Simulation summary

Si (001) contacted by HfC was studied in r2SCAN, where its interface energy equals 1.49 J/m².
Within r2SCAN, ZnO (0001) contacted by WRh3 is found to have an interface energy of 2.00 J/m².
ScPd on AlGaN2(000-1) was studied in r2SCAN, where its interface energy equals 0.40 J/m².
Within r2SCAN, InAs (001) contacted by ErBi is found to have an interface energy of -0.87 J/m².
CdSe (000-1) contacted by NbB2 was studied in r2SCAN, where its interface energy equals 0.37 J/m².
Within r2SCAN, ZrIr2 on Si(111) is found to have an interface energy of -0.08 J/m².
Ir2Si on 6H-SiC(0001) was studied in r2SCAN, where its interface energy equals 1.05 J/m².
Si (110) contacted by RhSi, with Li segregated at the interface was studied in r2SCAN, where its interface energy equals 0.87 J/m².
GaN (000-1) contacted by Ca2In was studied in r2SCAN, where its interface energy equals 1.15 J/m².
Si (001) contacted by La5Si3, with H segregated at the interface was studied in r2SCAN, where its interface energy equals -0.02 J/m².
Within r2SCAN, SiGe (110) contacted by La3Sn7 is found to have an interface energy of 0.34 J/m².
ZnO (0001) contacted by MgIn was studied in r2SCAN, where its interface energy equals -3.89 J/m².
Within r2SCAN, TiGe2 on In2AsP(001) is found to have an interface energy of 0.92 J/m².
Within r2SCAN, ZnO (0001) contacted by Tl is found to have an interface energy of 0.90 J/m².
Within r2SCAN, c-BN (110) contacted by Hf2Pd is found to have an interface energy of 2.32 J/m².
Si (001) contacted by Sc3Si5, with Ge segregated at the interface was studied in r2SCAN, where its interface energy equals 0.86 J/m².
AlN (10-10) contacted by SrVO3 was studied in r2SCAN, where its interface energy equals 0.07 J/m².
Within r2SCAN, CdZnTe2 (001) contacted by NbNi3 is found to have an interface energy of 1.15 J/m².
Within r2SCAN, GaP (001) contacted by PdSn is found to have an interface energy of 0.99 J/m².
GaN (0001) contacted by LaS was studied in r2SCAN, where its interface energy equals 1.38 J/m².
Within r2SCAN, H-terminated diamond (001) contacted by YRh is found to have an interface energy of 1.47 J/m².
Within r2SCAN, Si (001) contacted by ErAs is found to have an interface energy of 1.44 J/m².
Within r2SCAN, GaSb (110) contacted by LaSi2 is found to have an interface energy of -0.02 J/m².
GaN (000-1) contacted by YIn3 was studied in r2SCAN, where its interface energy equals 0.36 J/m².
Within r2SCAN, GaN (10-10) contacted by BeAu is found to have an interface energy of 0.54 J/m².
Within r2SCAN, α-Ga2O3 (11-20) contacted by VNi2 is found to have an interface energy of 0.08 J/m².
Within r2SCAN, Si (001) contacted by BaSi6, with Sn segregated at the interface is found to have an interface energy of 0.13 J/m².
Hf3Si2 on Si(111), with segregated P was studied in r2SCAN, where its interface energy equals 0.71 J/m².
GaN (000-1) contacted by TiNi2Ga was studied in r2SCAN, where its interface energy equals 0.84 J/m².
Si (001) contacted by Ni2Si was studied in r2SCAN, where its interface energy equals 1.13 J/m².
GaN (10-10) contacted by RhTe2 was studied in r2SCAN, where its interface energy equals 1.62 J/m².
AlN (000-1) contacted by Ti5Ge3 was studied in r2SCAN, where its interface energy equals 1.09 J/m².